{"formula": "MgBe₄SSe₄", "sg": "No. 160", "case": "+3% biaxial strain in the (10-10) plane, other dimensions held", "xc": "DFT-HSE06", "computed direct gap E_g,dir [eV]": 3.493}
{"formula": "Ga₄AlP₅ (gallium aluminum phosphide)", "sg": "No. 119", "xc": "DFT-HSE06", "computed direct gap E_g,dir [eV]": 2.276, "optical transition energy (median) [eV]": 5.415}
{"formula": "SnHg₃S₄ (tin mercury sulfide)", "sg": "No. 215", "case": "-1% biaxial strain in the (001) plane", "xc": "DFT-HSE06", "computed direct gap E_g,dir [eV]": 1.622, "elastic strain energy [meV per atom]": 0.645, "average in-plane stress (tensile positive) [GPa]": -0.372}
{"formula": "MgSnSe2", "sg": "C2/m", "xc": "DFT-HSE06", "computed direct gap E_g,dir [eV]": 1.262}